First-principles data

[r2SCAN] Cu2AsSe3 [Fdd2, No. 43]: mean atomic volume = 22 Å³/atom